First-principles data

When orthorhombic Fe2 O4 Sr1 in Ama2, orthorhombic is calculated with r²SCAN+U, the mass per unit volume is 4.15 g/cc and the E_hull (compound itself excluded from the hull) is 27 meV per atom.